First-principles data

According to RPBE//rev-vdW-DF2, the decomposition of adsorbed acetylacetonate to CH3C(O)CHC(CH2)O* and H* over Mo(111) (acac: acetylacetonate) has a forward activation barrier from the adsorbed reactant of 0.55 eV. At the rev-vdW-DF2 level, the breakup of surface-bound H2O into surface-bound OH and H fragments on (021)-oriented, Si-terminated C49 TiSi2 (crystal axes chosen so that a < c < b) (remark: this method missed its lab check; the surface itself rearranges) shows a forward activation barrier from the adsorbed reactant of 0.19 eV and an E_TS relative to the gas-phase reactant of -0.21 eV. According to rev-vdW-DF2, CH3CH2CH2* → CH3CH2CH* + H* on Ru(10-15) (remark: this method missed its lab check) has a forward activation barrier from the adsorbed reactant of 0.50 eV. According to RPBE//rev-vdW-DF2, the reaction (Cp)* → CHCHCHCHCH* on Si-terminated CoSi2(111) has a forward activation barrier from the adsorbed reactant of 1.00 eV. According to rev-vdW-DF2, decomposition of adsorbed CHC to adsorbed CH and adsorbed atomic carbon on Co/Si-terminated CoSi(100) (remark: this method missed its lab check) has a forward activation barrier from the adsorbed reactant of 1.47 eV. At the r²SCAN+rVV10//rev-vdW-DF2 level, the reaction CH3OH* → CH3O* + H* on Si-terminated MnP-type RhSi(011) (axes b < a < c) (remark: the same calculation in rev-vdW-DF2 missed its lab check) shows a forward activation barrier from the adsorbed reactant of 0.30 eV and an E_TS relative to the gas-phase reactant of -0.74 eV. According to rev-vdW-DF2, the reaction AlCl3* → AlCl2* + Cl* on Al-terminated θ-CuAl2(001) precovered with 21.9 Cu per nm² (1.46 nm² cell) (remark: this method missed its lab check on clean surfaces' barriers; the surface itself rearranges; the layer rearranges into a lower form than its reference; an adsorbed state may be short-lived; the layer has a lower arrangement that the search missed; the barrier may be too high, as the path starts above the reactants' lowest state; the saddle has no imaginary mode on a rigid slab; counts from the reactant's rearranged layer; the top may be too high, as its layer is in a higher form than the reactant's; the layer is metastable; the saddle is mainly another motion than the bond's breaking) has a forward activation barrier from the adsorbed reactant of 0.79 eV. According to optB88-vdW//rev-vdW-DF2, Ir(CH2CHCHCH2)* → Ir(CH2CHCCH2)* + H* on Ir(111) (remark: the same calculation in rev-vdW-DF2 missed its lab check) has a forward activation barrier from the adsorbed reactant of 1.00 eV. At the r²SCAN+rVV10//rev-vdW-DF2 level, the reaction RhCp(CO)2* → RhCp(CO)* + CO* on Rh(111) precovered with 5.1 H per nm² (cell cross-section 1.57 nm^2) (remark: the same calculation in rev-vdW-DF2 missed its lab check on clean surfaces' barriers; the slab's lower magnetic state isn't used) shows a forward activation barrier from the adsorbed reactant of 0.10 eV, an E_TS relative to the gas-phase reactant of -3.52 eV and a TS energy shift, covered minus clean surface, gas-referenced of 0.08 eV. According to optB88-vdW//rev-vdW-DF2, the reaction Mo(NH2)* → Mo* + NH2* on Mo/N-terminated β-Mo2N(001) (remark: the same calculation in rev-vdW-DF2 missed its lab check) has a forward activation barrier from the adsorbed reactant of 0.73 eV. At the optB88-vdW//rev-vdW-DF2 level, the reaction CH3N(CH)CCHN(CH2)CH2* → CH3N(C)CCHN(CH2)CH2* + H* on Ni-terminated δ-Ni2Si(100) (axes b < a < c) (remark: the same calculation in rev-vdW-DF2 missed its lab check) shows a forward activation barrier from the adsorbed reactant of 0.91 eV. According to RPBE//rev-vdW-DF2, I atom transfer from adsorbed SiF2I2 to the Si-terminated (112) surface of tetragonal WSi2, leaving SiF2I* (remark: the reactant is unbound in this method, so this means little) has a forward activation barrier from the adsorbed reactant of 0.31 eV. According to RPBE//rev-vdW-DF2, *CH2CH → *C2H2 + *H on the N/Ti-terminated TiN(100) facet has a forward activation barrier from the adsorbed reactant of 1.85 eV. According to r²SCAN+rVV10//rev-vdW-DF2, the reaction RuO4* → RuO3* + O* on Al-terminated RuAl(100) precovered with 6.5 CH3 per nm² (cell cross-section 1.07 nm^2) (remark: the same calculation in rev-vdW-DF2 missed its lab check on clean surfaces' barriers; the surface itself rearranges; the layer rearranges into a higher form than its reference, and a lower one may exist; the barrier may be too high, as the path starts above the reactants' lowest state; the saddle has no imaginary mode on a rigid slab) has a forward activation barrier from the adsorbed reactant of 1.29 eV. According to RPBE//rev-vdW-DF2, SiH4* → SiH3* + H* on the Si-terminated TaSi2(10-12) surface has a forward activation barrier from the adsorbed reactant of 0.07 eV and an E_TS relative to the gas-phase reactant of -0.13 eV. According to optB88-vdW//rev-vdW-DF2, the reaction SiH3Cl* → SiH2Cl* + H* on Si-terminated PtSi(011) (axes b < a < c) (remark: the same calculation in rev-vdW-DF2 missed its lab check) has a forward activation barrier from the adsorbed reactant of 0.40 eV and an E_TS relative to the gas-phase reactant of 0.00 eV. At the rev-vdW-DF2 level, the surface reaction Al(CH3CH(CH2)CH3)(CH2CHCH2)(ads) → Al(CH2CHCH2)(ads) + CH3CH(CH2)CH3(ads) on IrAl(110), Al/Ir-terminated (remark: this method missed its lab check) shows a forward activation barrier from the adsorbed reactant of 0.91 eV. At the r²SCAN+rVV10//rev-vdW-DF2 level, the reaction Al(CH3)3* → Al(CH3)2* + CH3* on Al/Ni-terminated NiAl(110) precovered with 1.8 (Cp) per nm² (cell cross-section 1.64 nm^2) (remark: the same calculation in rev-vdW-DF2 missed its lab check on clean surfaces' barriers; the top lies below the separated reactants or products) shows a forward activation barrier from the adsorbed reactant of -0.02 eV and an E_TS relative to the gas-phase reactant of -0.85 eV. At the r²SCAN+rVV10//rev-vdW-DF2 level, MoI* → Mo* + I* on hexagonal MoSi2(10-11) (Si-terminated) (remark: the same calculation in rev-vdW-DF2 missed its lab check; the surface itself rearranges; the saddle is mainly another motion than the bond's breaking) shows a forward activation barrier from the adsorbed reactant of 1.10 eV. According to RPBE//rev-vdW-DF2, the reaction AlHBr2* → AlBr2* + H* on Al-terminated Al3Ti(110) has a forward activation barrier from the adsorbed reactant of 0.39 eV and an E_TS relative to the gas-phase reactant of -1.00 eV. At the r²SCAN+rVV10//rev-vdW-DF2 level, the reaction CH3CNCH3* → CH3NCCH2* + H* on Si-terminated IrSi(011) (axes b < a < c) (remark: the same calculation in rev-vdW-DF2 missed its lab check) shows a forward activation barrier from the adsorbed reactant of 1.10 eV.